First-principles data

At the DFT (PBEsol) level, the (010) surface of Fe5Ni6Cu in Cmmm, no. 65 (film thickness 15.8 Å) shows a work function of 4.8 eV.